{"formula": "interstitially incorporated P in amorphous WSi2", "case": "optimized from starting points in the largest free-volume pockets, avg. over sites", "xc": "r²SCAN", "remark": "a learned potential made the glass", "Q_B(P), relaxed site [e]": -1.18, "P Bader volume at the local minimum [Å3]": 17.8, "on-site magnetic moment of phosphorus in its relaxed configuration [μ_B]": 0, "first-neighbour distance of the P atom at its local energy minimum [Å]": 2.29}
{"formula": "one N atom on suspended monolayer graphene with a mono-H-terminated V6 vacancy (6 terminated rim atoms)", "case": "as landed", "xc": "r2SCAN+rVV10", "remark": "bonds of the sheet break open", "distance to the membrane center plane [Å]": 1.25, "AIM atomic charge q(N) [e]": -1.03, "magnetic moment in the PAW sphere of N [μ_B]": 0.56, "shortest distance between the guest N and the C atoms of the sheet [Å]": 1.38, "max. atomic displacement (sheet) [Å]": 1.69, "net spin moment [μ_B]": 1}
{"formula": "short-circuited Pt(111)/wurtzite Al0.67Sc0.33N(0001)/Pt(111) capacitor", "case": "8 cation planes thick, ordered alloy with zigzag chains of the rarer cation, fcc Pt strained to fit the film, abrupt single-domain model, polarized from bottom to top, with one added H atom in the bottom electrode, one per 55 Å², neutral cell", "xc": "LDA on r2SCAN+rVV10 geometries", "remark": "not checked against measurements", "incorporation energy of the added H relative to H2 at 0 K, uncorrected [eV]": 0.01}
{"formula": "α-cristobalite SiO2(101) slab with 4.9 single Si–OH groups per square nanometer of surface", "case": "reaction O-SiH(NMe2)2* + OH → O-SiH(NMe2)(OH)* + NMe2 (ligand's substitution by a radical; following O-H* + SiH(NMe2)3 → O-SiH(NMe2)2* + HNMe2; the grafted Si is bonded to one O of the surface), 1.63 nm² supercell", "xc": "HSE06-D3(BJ)//r2SCAN+rVV10", "calculated thin-slab E_g including surface states prior to reaction [eV]": 5.27, "vacuum-aligned highest occupied eigenvalue of the initial slab [eV]": -6.13, "slab LUMO energy relative to vacuum before the reaction step [eV]": -0.86, "calculated thin-slab band gap including surface states at the transition state [eV]": 3.69, "calculated thin-slab E_g including surface states after reaction and desorption of any gaseous byproduct [eV]": 5.85, "highest occupied level of the slab relative to the vacuum level after the reaction and removal of any gaseous product [eV]": -6.84}
{"formula": "a free-standing (110) film of 6 cation layers cut from rutile (P42/mnm) TiO2", "case": "2×1 cell, bare, doped with 2 Al for Ti and 1 O vacancy per 38 Å² cell, dopants in the second cation layer", "xc": "one-shot HSE06 on r2SCAN+rVV10 orbitals and geometries", "remark": "not checked against measurements; the k-mesh can miss a band edge", "depth of the valence band maximum below the vacuum level of the face near the dopants [eV]": 8.70, "energy from the valence band maximum to the vacuum level at the far face [eV]": 8.18}
{"formula": "CH2CHCH* + O* → CHCHCH* + OH* on Ir(100)", "xc": "harmonic transition-state theory on RPBE//rev-vdW-DF2", "log10 of the site-normalized forward rate constant in s⁻¹ at unit coverages, 200 °C": 2.8, "log10 of the site-normalized forward rate constant in s⁻¹ at unit coverages, 300 °C": 4.6, "log10 of the site-normalized forward rate constant in s⁻¹ at unit coverages, 400 °C": 5.9, "log10 of the reverse rate coefficient in s⁻¹ per surface site at 300 °C, for unit coverages of the reacting species": -0.3}
{"formula": "wurtzite AlN co-doped with Zn (8.33% of cation sites) and Zr (8.33% of cation sites)", "case": "(0001) epitaxial film, biaxial strain of -1%, alloy modelled by one Al40Zn4Zr4N48 SQS, spatially uniform P reversal passing through hexagonal BN-like layers", "xc": "r²SCAN", "remark": "the same calculation in r2SCAN+rVV10 missed its lab check; real films switch at far lower fields", "intrinsic coercive field from the maximum slope of the switching path, forward [MV/cm]": 35.4, "backward-switching intrinsic E_c, from the steepest gradient of the energy–polarization path [MV/cm]": 35.6}
{"formula": "amorphous phase of In-Ga-Zn-O with 2:1:2 cation stoichiometry", "case": "O atom (bonded to 2 In and 1 Zn; 3.76 Å from the defect) at two interstitial H from a split H2 (charge 0; as one H on metal and a hydroxyl; the metals nearest to either H are In at 1.9 Å, Zn at 2.4 Å, Zn at 2.4 Å, Zn at 2.5 Å and Zn at 2.5 Å)", "xc": "r²SCAN", "remark": "not checked against measurements; a learned potential made the glass; with the core hole its sign may differ", "initial-state oxygen 1s core-electron binding energy minus its mean value in the film without defects [eV]": -0.67, "O 1s BE shift (initial state only, same atom, defective minus pristine) [eV]": -0.03}
{"formula": "zinc-blende SiGe", "sg": "#216", "case": "Cd at the Si position (CdSi), ordered compound, not a random alloy, M_tot(q = -1) = 1 μB, M_tot(q = -2) = 0 μB", "xc": "r²SCAN", "remark": "less sure for a partly filled level; from an extrapolated curve; such barriers missed their lab check, and real ones can be far lower", "non-radiative electron-capture barrier by Marcus theory, starting from charge state -1 [eV]": 0.50, "Marcus barrier height for hole trapping at the defect with charge -2 [eV]": 0.77}
{"formula": "InP", "sg": "#216", "case": "C on P's site at the In core of the 90° Shockley partial, Burgers vector 1/6⟨112⟩, line along ⟨110⟩, glide plane (111), core structure: glide set, with the double-period reconstruction, one defect per 16.7 Å of line", "xc": "HSE06 on r2SCAN geometries", "remark": "the same calculation in r2SCAN missed its lab check in Si; includes the potential of a charged line, which depends on the cell", "E_b to the dislocation, attraction positive, E_F − E_VBM = 64% of E_g, q = +1 at the core and -1 in the bulk [eV]": 0.57, "dislocation binding energy of the defect with charge -1, positive if attractive [eV]": -0.15}
{"formula": "NbN", "sg": "#225", "case": "under [210] uniaxial tensile stress", "xc": "r²SCAN", "remark": "in r2SCAN the structure is unstable, or nearly so, even before it's strained", "transverse strain along [001] at 1% tensile strain [%]": -0.1, "transverse strain along [001] at 2.5% tensile strain [%]": -0.3, "transverse strain along [001] at 3.8% tensile strain [%]": -0.4, "transverse strain along [001] at 4.4% tensile strain [%]": -0.5, "transverse strain along [001] at 5% tensile strain [%]": -0.6, "transverse strain along [001] at 6.2% tensile strain [%]": -0.9}
{"formula": "formation of C2* and H* from CHC* on the Al/Rh-terminated RhAl(110) slab with Al preadsorbed at an areal density of 15.8 nm⁻²", "case": "surface cell area 1.01 nm²", "xc": "r2SCAN+rVV10//rev-vdW-DF2", "remark": "the same calculation in rev-vdW-DF2 missed its lab check on clean surfaces' barriers; the surface itself rearranges", "E_a of the reverse step, with the products adsorbed apart as the reference [eV]": 0.59, "change in apparent activation energy relative to the clean surface, both measured from the gas phase [eV]": 0.81}